Simulation summary

According to GGA-PBEsol, ZrNb2N (P4/nmm) has a theoretical energy band gap of 0.00 eV.